Computed values

compound, symmetry, system, method, remark, result
CuLa₂LiO₂Se₂, P-4m2, constrained to the LiLa₂CuO₂S₂ lattice, GGA-PBEsol, -, static k value 15.9
iron dioxide, P4₂nm, "uniaxial ε_[100] = +1.6%, ε_⊥ = 0", GGA-PBEsol, -, net spin moment 0.00 μ_B/atom
KRb₂CsF₄, Imm2, -, SG4, -, average ε_∞ 2.145; orientationally averaged refractive index in the long-wavelength limit 1.465
Ga₂TaTi₃C₂, P3m1, -, r2SCAN+D3(BJ)-ATM+SOC, -, density of states within about 0.2 eV of the Fermi energy 0.347 states/eV per atom
TlBa₂SbO₆, I4/m, -, rVV10, -, calculated electronic band gap 0.40 eV
TaAu₃SSe₃, R3m, -, GGA-PBEsol, -, elastic Debye temperature θ_D 168.5 K
MoRu2Ag, P4/mmm, -, DFT-LDA, doubtful: it includes the strain energy of another functional's geometry, heat of formation 0.32 eV per atom
BiIr₂Zr₂Sb, P-4m2, -, PET-OMAD-S (machine-learned potential), -, lowest Γ-point phonon frequency excluding acoustic modes (imaginary reported as negative) 85.41 cm^-1